First-principles data

We ran r²SCAN with a full core hole on an O atom (neighbours Ga at 1.89 Å (which has 4 O), Ga at 1.96 Å (4 O), Ga at 2.01 Å (4 O); 1.77 Å from the defect) at an O vacancy (charge +2; the missing O was bonded to 2 Ga and 1 Zn; nearest metals Ga at 1.8 Å, Ga at 2.0 Å, Zn at 2.3 Å, Zn at 3.0 Å and Zn at 3.7 Å) in InGaZnO4 in a low-density amorphous state at 5.24 g/cm³ (1 eV smearing, energy calibration from the experimental ZnO peak position) (remark: not checked against measurements; a learned potential made the glass; includes a lasting rearrangement of the glass) and found that its O K-edge XAS peak cross-section (1st of 2 peaks) is 1.48 Mb and its O K-edge XAS peak cross-section (peak 2 of 2) is 0.77 Mb.